Calculated properties

* calcium carbide CaC$_{6}$ [#221]: MACE-MPA-0 (machine-learned potential) enthalpy of formation 1.3 eV/atom
* vanadium silicide VSi [#65]: r2SCAN enthalpy of formation -0.3 eV/atom
* tantalum titanium selenide TaTiSe$_{4}$ [#164]: vdW-DF (remark: doubtful: it includes the strain energy of another functional's geometry) enthalpy of formation -0.8 eV/atom
* Ba$_{2}$ZrGeO$_{6}$ [#38]: MACE-MPA-0 (machine-learned potential) enthalpy of formation -2.8 eV/atom
* ordered Cd$_{0.25}$Zn$_{0.75}$O [#121]: r2SCAN enthalpy of formation -1.5 eV/atom
* WMo2ReS8 [Imm2, no. 44]: rev-vdW-DF2 (remark: doubtful: it includes the strain energy of another functional's geometry) enthalpy of formation -0.9 eV/atom
* Sb$_{3}$Se$_{2}$ [#113]: PET-MAD-S 1.6 (machine-learned potential) enthalpy of formation 0.1 eV/atom
* ordered Zr$_{0.5}$Ti$_{0.5}$N [#123]: revTPSS (remark: doubtful: it includes the strain energy of another functional's geometry) enthalpy of formation -1.8 eV/atom